According to MACE-MPA-0 (machine-learned potential), Si3C2Ge (P3m1) has a bulk elastic modulus of 113 GPa.

According to MACE-MPA-0 (machine-learned potential), MoCu2Al (P4/mmm) has a bulk elastic modulus of 179 GPa.

At the PBE level, alpha-quartz SiO2 (P3221) shows a bulk elastic modulus of 42 GPa. Measurements on it find a bulk modulus of 36.5 GPa (quartz, isotropic polycrystalline average).

At the PET-OMat-S (machine-learned potential) level, Co3Ni2Si10 (C2/m) shows a bulk elastic modulus of 152 GPa.

At the PBEsol level, NaHgSb (P6_3/mmc) shows a bulk elastic modulus of 27 GPa.

According to PET-OMAD-S (machine-learned potential), Nb3CB2 (Amm2) has a bulk elastic modulus of 225 GPa.

At the PET-OMat-S (machine-learned potential) level, CsGeCl3 (R3m) shows a bulk elastic modulus of 9 GPa.

At the PBE level, L12 PtNi3 shows a bulk elastic modulus of 204 GPa.

According to RPBE, NaAu2N (P4/mmm) has a bulk elastic modulus of 53 GPa.

At the PET-MAD-S 1.6 (machine-learned potential) level, NbRu2Al (Fm-3m) shows a bulk elastic modulus of 211 GPa.

According to SevenNet-l3i5 (machine-learned potential), Cs2SBr3I3 (R3m) has a bulk elastic modulus of 9 GPa.

According to MACE-MPA-0 (machine-learned potential), MnCoPdCu (Pmm2) has a bulk elastic modulus of 146 GPa.

At the PBEsol level, In5P3As2 (I-4m2) shows a bulk elastic modulus of 62 GPa.

At the EAM (force field) level, TiPt2Pd (P4mm) shows a bulk elastic modulus of 188 GPa.

At the MACE-MPA-0+D3(BJ) (machine-learned potential) level, SnGe2SiO8 (Pmmm) shows a bulk elastic modulus of 219 GPa.

According to SevenNet-l3i5 (machine-learned potential), PdNi3Si4 (Pm) has a bulk elastic modulus of 163 GPa.